When tetragonal CuRuTa in I4mm is calculated with r²SCAN-L, the E_form is -0.2 eV per atom.
We ran r²SCAN+D3(BJ) on rhombohedral TiYBr6 in R3 (remark: doubtful: the run may have ended in a false, metastable or unconverged electronic or spin state) and found that its E_form is -2.0 eV per atom.
We ran HSE06 on cubic GaNiP in F-43m (remark: doubtful: it includes the strain energy of another functional's geometry) and found that its E_form is -0.3 eV per atom.
When tetragonal Mg2Sr2SiGe in P4mm is calculated with WC, the E_form is -0.5 eV per atom.
We ran r²SCAN on monoclinic GaCuLi2F6 in C2/m and found that its E_form is -2.6 eV per atom.
We ran SG4 on orthorhombic ordered Al0.5Ga0.5Pd in Cmcm and found that its E_form is -0.8 eV per atom.
We ran MS2 on cubic InZr7 in Fm-3m (remark: doubtful: it includes the strain energy of another functional's geometry) and found that its E_form is -0.1 eV per atom.
When monoclinic GaZr2Si2 in C2/c is calculated with revTPSS (remark: doubtful: it includes the strain energy of another functional's geometry), the E_form is -0.8 eV per atom.
When trigonal ZnPb2Se2Te in P-3m1 is calculated with PBEsol, the E_form is -0.4 eV per atom.
We ran r²SCAN+D3(BJ) on Ca2YS3 in P-3m1 and found that its E_form is -2.5 eV per atom.
When rhombohedral CuLuO2 in R-3m is calculated with N12, the E_form is -2.3 eV per atom.
We ran PET-OMAD-S (machine-learned potential) on hexagonal AgCaAs in P63mc and found that its E_form is -0.8 eV per atom.
We ran LDA on trigonal Al3In3P2Sb4 in P3m1 (remark: doubtful: it includes the strain energy of another functional's geometry) and found that its E_form is -0.1 eV per atom.
When trigonal In2La3Ge in P-3m1 is calculated with optB88-vdW (remark: doubtful: it includes the strain energy of another functional's geometry), the E_form is -0.6 eV per atom.
When monoclinic Al2ScCu3O6 in C2/m is calculated with r²SCAN, the E_form is -2.4 eV per atom.
When cubic InZnAgCu in F-43m is calculated with PBEsol, the E_form is 0.0 eV per atom.